Crystal & Space group & System & Functional & Electron affinity [eV] \\
\hline
rutile GeO2 & P42/mnm & (110) surface, 12.5 Å film & revPBE+D3 & 6.33 \\
(101̄0)-oriented Mg1 Se2 Zn1 surface & P6₃mc, no. 186 & 7.2 Å slab & PBE & 4.07 \\
LiI & - & (110) film, about 10 Å thick & HSE03 & 1.90 \\
(010)-oriented As1 In3 P1 Sb1 surface & Imm2, no. 44 & 8.7 Å slab & PW91 & 4.03 \\
(112̄0)-oriented Al2 Ga1 Sb3 surface & P3m1, no. 156 & 6.5 Å slab & r2SCAN+rVV10 & 4.91 \\
MgCO3 & Pnma & (110) surface, 7.0 Å film & PBE & 2.70 \\
(010)-oriented Al4 As1 Ga1 Sb4 surface & P1, no. 1 & 4.3 Å slab & r2SCAN & 3.67 \\
In2GaAlP4 & Cm & (010) surface, 10.0 Å film & BLYP & 3.88 \\